First-principles data

formula; space group; system; theory; remark; result
trigonal Ga2AlAs3; No. 156; +2.4% (0001) biaxial strain, out-of-plane dimension fixed; GFN1-xTB (tight binding); -; "energy relative to the unstrained cell 10.67 meV/atom; mean in-plane stress, positive in tension 2.937 GPa"
HgZnS2; P3m1; +3% biaxial strain in the (11-20) plane, other dimensions held; r²SCAN; -; "energy relative to the unstrained cell 19.03 meV/atom; mean in-plane stress, positive in tension 4.206 GPa"
orthorhombic ordered SnS0.75Se0.25; No. 65; (001) biaxial strain, ε = +0.75%; MACE-MPA-0 (machine-learned potential); -; "energy relative to the unstrained cell 0.721 meV/atom; mean in-plane stress, positive in tension 0.595 GPa"
trigonal CaCd2As2; No. 164; (0001) biaxial strain, ε = +1.5%; MACE-MPA-0 (machine-learned potential); -; "energy relative to the unstrained cell 3.794 meV/atom; mean in-plane stress, positive in tension 1.593 GPa"
monoclinic Sn2SiGe3; No. 8; +1% [010] uniaxial strain; GFN1-xTB (tight binding); -; "energy relative to the unstrained cell 0.552 meV/atom; uniaxial stress, positive in tension 0.598 GPa"
AlN; Fm-3m; -1% biaxial strain in the (001) plane; PBEsol+D3(BJ); -; "energy relative to the unstrained cell 3.202 meV/atom; mean in-plane stress, positive in tension -5.851 GPa"
Sc2AlGaN4; P3m1; -3.6% uniaxial strain along [1-100]; PET-OMat-S (machine-learned potential); -; "energy relative to the unstrained cell 9.187 meV/atom; uniaxial stress, positive in tension -6.198 GPa"
tetragonal CuSnO2; No. 99; +4.5% [001] uniaxial strain, lateral dimensions fixed; PBE+D3(BJ); doubtful; energy relative to the unstrained cell 0.155 meV/atom
GeSi2N4; Cc; -2.4% uniaxial strain along [010]; PET-MAD-S 1.6+D3(BJ) (machine-learned potential); -; "energy relative to the unstrained cell 6.759 meV/atom; uniaxial stress, positive in tension -8.865 GPa"
trigonal GaAl5N6; No. 157; +2% (11-20) biaxial strain, out-of-plane dimension fixed; SevenNet-l3i5 (machine-learned potential); -; "energy relative to the unstrained cell 11.85 meV/atom; mean in-plane stress, positive in tension 8.465 GPa"
monoclinic Co3NiCu4; No. 5; (100) biaxial strain, ε = +1%; MACE-MPA-0 (machine-learned potential); -; "energy relative to the unstrained cell 2.373 meV/atom; mean in-plane stress, positive in tension 3.241 GPa"
α-cristobalite SiO2; P41212; -1.5% biaxial strain in the (001) plane; GGA-PBEsol; -; "energy relative to the unstrained cell 1.721 meV/atom; mean in-plane stress, positive in tension -0.796 GPa"
Hf2TiSe6; -; sheet, -2% uniaxial strain in its plane, at right angles to a shortest lattice vector; PET-OMat-S (machine-learned potential); -; "energy relative to the unstrained cell 3.076 meV/atom; uniaxial stress, positive in tension -1.274 N/m"
tetragonal WMo5; No. 123; -2.4% [001] uniaxial strain, lateral dimensions fixed; EAM (force field); -; "energy relative to the unstrained cell 13.85 meV/atom; uniaxial stress, positive in tension -11.81 GPa"
tetragonal ordered CdTe0.5Se0.5; No. 115; (001) biaxial strain, ε = -4.5%; CHGNet 0.3.0 (machine-learned potential); -; "energy relative to the unstrained cell 6.021 meV/atom; mean in-plane stress, positive in tension -0.628 GPa"
trigonal AuCuSn2; No. 164; +3% [0001] uniaxial strain, lateral dimensions fixed; LDA; doubtful; energy relative to the unstrained cell 9.424 meV/atom
Pb2SnS2Te; Immm; -3% biaxial strain in the (001) plane; GGA-PBE; -; "energy relative to the unstrained cell 15.84 meV/atom; mean in-plane stress, positive in tension -3.040 GPa"
ordered W0.5Mo0.5S2; -; sheet, uniaxial ΔL/L0 = +1% along the in-plane direction orthogonal to a shortest lattice vector; PET-OMat-S (machine-learned potential); -; "energy relative to the unstrained cell 1.094 meV/atom; uniaxial stress, positive in tension 1.183 N/m"
orthorhombic Sc2InN3; No. 71; (001) biaxial strain, ε = -1.2%; GGA-PBEsol; -; "energy relative to the unstrained cell 4.815 meV/atom; mean in-plane stress, positive in tension -5.359 GPa"
ZrSi3O8; P-4m2; -3% biaxial strain in the (001) plane; GGA-PBEsol; -; "energy relative to the unstrained cell 11.51 meV/atom; mean in-plane stress, positive in tension -3.004 GPa"
KNaI2; R-3m; +1.5% biaxial strain in the (0001) plane; RPBE; -; "energy relative to the unstrained cell 1.023 meV/atom; mean in-plane stress, positive in tension 0.260 GPa"
Si4CGe3; Pm; +3.6% uniaxial strain along [001], other dimensions held; PET-MAD-S 1.6 (machine-learned potential); -; "energy relative to the unstrained cell 15.80 meV/atom; uniaxial stress, positive in tension 7.338 GPa"
GaAlSb2; P-4m2; +1% uniaxial strain along [110]; GGA-PBE; -; "energy relative to the unstrained cell 0.511 meV/atom; uniaxial stress, positive in tension 0.552 GPa"
rhombohedral ordered Sc0.5In0.5N; No. 166; -1.2% [1-100] uniaxial strain; GGA-PBE; -; "energy relative to the unstrained cell 1.760 meV/atom; uniaxial stress, positive in tension -3.670 GPa"
delafossite AgInO2; R-3m; +1% biaxial strain in the (0001) plane; PET-MAD-S 1.6 (machine-learned potential); -; "energy relative to the unstrained cell 1.776 meV/atom; mean in-plane stress, positive in tension 1.892 GPa"
alpha-trisilicon tetranitride; -; (0001) biaxial strain, ε = -2%; PET-OMat-S (machine-learned potential); -; "energy relative to the unstrained cell 12.68 meV/atom; mean in-plane stress, positive in tension -9.646 GPa"
tetragonal AlBN2; No. 115; +2% (100) biaxial strain, out-of-plane dimension fixed; r²SCAN; -; "energy relative to the unstrained cell 13.80 meV/atom; mean in-plane stress, positive in tension 13.37 GPa"
monoclinic MoFeAl6; No. 12; (100) biaxial strain, ε = +2.4%; MACE-MPA-0 (machine-learned potential); -; "energy relative to the unstrained cell 13.35 meV/atom; mean in-plane stress, positive in tension 5.921 GPa"
cubic ordered Zn0.5Cd0.5Ga2O4; No. 216; (001) biaxial strain, ε = -3%; SevenNet-l3i5 (machine-learned potential); -; "energy relative to the unstrained cell 10.66 meV/atom; mean in-plane stress, positive in tension -5.120 GPa"
HfZrTiN3; Imm2; +0.75% uniaxial strain along [100]; SevenNet-l3i5 (machine-learned potential); -; "energy relative to the unstrained cell 0.581 meV/atom; uniaxial stress, positive in tension 2.217 GPa"
monoclinic SnWO5; No. 6; +1.5% [001]/[010] shear strain; PET-OMAD-S+D3(BJ) (machine-learned potential); doubtful: the cells may differ in a second way, such as a distortion that only some of them made, so their differences needn't come from the stated change; energy relative to the unstrained cell -1.185 meV/atom
R8 Ge; R-3; +0.8% biaxial strain in the (0001) plane; GFN1-xTB (tight binding); -; "energy relative to the unstrained cell 1.036 meV/atom; mean in-plane stress, positive in tension 0.968 GPa"